DFT results

We ran r2SCAN on the (100) surface of MgLaRhGe2 [I-4m2] (8.3 Å film) and found that its γ_surf is 1.29 J/m^2.
When a trigonal Al₂B₂P₃As(11-20) slab [P3m1] (8.8 Å thick film) is calculated with HSE06, the γ_surf is 0.31 J/m^2.
When a tetragonal Al₂Ag₂Ba(100) slab [I4/mmm] (8.9 Å thick film) is calculated with PBEsol, the γ_surf is 0.87 J/m^2.
When an orthorhombic AlGa₄La(110) slab [Cmcm] (4.3 Å thick film) is calculated with LDA (remark: doubtful: it includes the strain energy of another functional's geometry), the γ_surf is 0.93 J/m^2.
We ran r2SCAN+rVV10 on a trigonal Ni₂CoV₃Si₃(11-20) slab [P3m1] (3.7 Å thick film) (remark: doubtful: the run may have ended in a false, metastable or unconverged electronic or spin state) and found that its γ_surf is 2.09 J/m^2.
When a double perovskite PtZnLa₂O₆(010) slab (8.6 Å thick film) is calculated with MACE-MPA-0+D3(BJ) (machine-learned potential), the γ_surf is 1.48 J/m^2.
When the (100) surface of Nb3N [Pnma] (11.0 Å film) is calculated with r2SCAN, the γ_surf is 2.43 J/m^2.
When a tetragonal Zn₄Au₅Ge(110) slab [P4/mmm] (9.1 Å thick film) is calculated with PBEsol, the γ_surf is 0.83 J/m^2.
When a hexagonal GaZnMn₄C₂(11-20) slab [P-6m2] (4.3 Å thick film) is calculated with PET-OMat-S (machine-learned potential), the γ_surf is 1.97 J/m^2.
When a monoclinic V₂O₃(100) slab [C2/m] (5.0 Å thick film) is calculated with HSEsol (remark: doubtful: it includes the strain energy of another functional's geometry), the γ_surf is 1.02 J/m^2.
We ran LDA on an orthorhombic Cu₂O₃(110) slab [Fdd2] (14.9 Å thick film) (remark: doubtful: it includes the strain energy of another functional's geometry) and found that its γ_surf is 1.68 J/m^2.
When an orthorhombic Ni₂Fe(001) slab [Cmcm] (5.2 Å thick film) is calculated with r2SCAN, the γ_surf is 2.54 J/m^2.
We ran r2SCAN on a tetragonal CuHfSi₂(100) slab [P4/nmm] (3.7 Å thick film) and found that its γ_surf is 1.69 J/m^2.
When the (110) surface of RhPt5Pd4 [P4/mmm] (7.8 Å film) is calculated with PBEsol, the γ_surf is 2.18 J/m^2.
We ran HSE06 on the (11-20) surface of La2AgSi3 [P-6m2] (4.2 Å film) (remark: doubtful: it includes the strain energy of another functional's geometry) and found that its γ_surf is 1.05 J/m^2.
We ran HSE06 on a trigonal Sn₂Ag₅Pd(11-20) slab [P3m1] (6.1 Å thick film) (remark: doubtful: it includes the strain energy of another functional's geometry) and found that its γ_surf is 0.55 J/m^2.